PdPt₇In₄ in P1̄; PBEsol; isotropic aggregate VP: 4.102 km/s; transverse sound velocity vt of the polycrystalline aggregate: 1.904 km/s; elastic Debye temperature θD: 251.4 K
ordered AlP₀.₄Sb₀.₆ in C2; PBEsol; isotropic aggregate VP: 5.481 km/s; transverse sound velocity vt of the polycrystalline aggregate: 3.058 km/s; elastic Debye temperature θD: 345.5 K
LiHfPtIn in F-43m; MACE-MPA-0 (machine-learned potential); isotropic aggregate VP: 4.348 km/s; transverse sound velocity vt of the polycrystalline aggregate: 2.330 km/s; elastic Debye temperature θD: 301.0 K
Ti10CdIn in C2/m; HSE06; isotropic aggregate VP: 5.906 km/s; transverse sound velocity vt of the polycrystalline aggregate: 3.261 km/s; elastic Debye temperature θD: 415.1 K